Computed values

formula; system; theory; remark; net Ir loading per cycle at T = 200 °C [atoms/nm²]
iridium thermal ALD on the Ir(211) surface by alternating Ir(acac)(CO)₂ and O₂ pulses; doses: 10 Pa for 2 s then 100 Pa for 10 s, with 5 s purges, acac: acetylacetonate; a mean-field microkinetic model on optB88-vdW//rev-vdW-DF2 (worse than guessing on published processes); "this model missed its lab check; every site acts as a step edge in the model; the precursor already loosens a ligand as it lands; the model has no sink for the precursor's carbon, so any that stays limits growth; no growth of Ir, with solid IrO2 favoured; that may be false, as this functional puts deposition too far uphill"; 0.00